Calculated properties

AM05 gives Hf2In2N (R-3m) a volume of 18 Å³/atom. r²SCAN gives CaTlSbBr5Cl (P1) a ρ of 4.052 g cm⁻³, an average nearest-neighbour interatomic distance of 2.821 angstrom, a cell length a of 7.081 angstrom, a unit cell dimension b of 7.274 angstrom, a lattice constant c of 7.297 angstrom and an avg. distance from Cl to its 2 NNs of 2.704 angstrom. HSE06 gives HfZr2WN4 (Pmm2) a density of electronic states g(E) within roughly 0.2 eV on either side of the Fermi level of 0.273 states/eV per atom. SevenNet-0 (machine-learned potential) predicts that VCr2 (C2/m) (remark: doubtful: it relaxed to a cell whose proportions differ from the given one's by over 8%) has a ΔEf of -0.1 eV per atom. MACE-MPA-0 (machine-learned potential) predicts that TiCu5 (Cmmm) has a volume of 13 Å³/atom. PBEsol predicts that Ni4Ag (R-3m) has a magnetic moment per atom of 0.5 μB per atom. HSE03 gives SrBe2P2 (I4/mmm) a volume of 17 Å³/atom. HSE06 gives VNiGa (I4mm) (in the unit cell of VRuGa) a density of electronic states g(E) within roughly 0.2 eV on either side of the Fermi level of 0.701 states/eV per atom and a ⟨vF⟩ of 4.034 10⁵ m/s. In experiments on CdSiP2 (I-42d) at ambient pressure, the density is 3.97 g/cm³ (298 K, pycnometry). In experiments on CdSiP2 (tetragonal, I-42d) at ambient pressure, a = 5.678, c = 10.423 Å. r²SCAN gives chalcopyrite CdSiP2 (pressure: 1 GPa) a cell length a of 5.673 angstrom, a lattice constant c of 10.43 angstrom, a ρ of 4.008 g cm⁻³, an average nearest-neighbour interatomic distance of 2.323 angstrom, a shortest bond length from Si to its first coordination sphere of 2.245 angstrom and a longest Si bond length in the first coordination shell of 2.245 angstrom. PET-OMAD-S (machine-learned potential) predicts that In5P3Sb2 (Imm2) has a Debye temperature ΘD from the average sound velocity of 232.0 K. PBEsol predicts that AlYSn2 (I4/mmm) has a Debye temperature ΘD from the average sound velocity of 273.6 K. r²SCAN gives MnP-type NiSi (uniaxial strain ε = +2.25% along [010]) a density of electronic states g(E) within roughly 0.2 eV on either side of the Fermi level of 0.243 states/eV per atom, a strain energy per atom of 2.788 meV atom⁻¹ and a uniaxial stress (tension positive) of 3.388 GPa. r2SCAN-L gives Ti3VC4 (Pm-3m) a ΔEf of -0.9 eV per atom. MS2 predicts that SrSnSSe (P4/mmm) has a ΔEf of -1.3 eV per atom. PBEsol gives Co2Pt2CuAl (P4mm) a magnetic moment per atom of 0.5 μB per atom. r²SCAN gives Al2PAs (P3m1) (-2.4% (0001) biaxial strain) a strain energy per atom of 15.55 meV atom⁻¹ and a mean in-plane stress (negative in compression) of -4.944 GPa.